| formula | symmetry | functional | dimensionless Fröhlich parameter α (electrons) | large electron polaron binding energy [meV] | dimensionless Fröhlich parameter α (holes) | hole Fröhlich polaron binding energy E_pol [meV] | ⟨ħω_LO⟩ [meV] | ε_static (polaron model input) |
|---|---|---|---|---|---|---|---|---|
| defect chalcopyrite Ga2Se4Zn | - | r²SCAN+rVV10 | 0.39 | 11.7 | 0.78 | 23.5 | 30 | 9.8 |
| tetragonal CdIn2Se4 | I-42m | r²SCAN+rVV10 | 0.45 | 10.4 | 0.97 | 22.7 | 23 | 10.3 |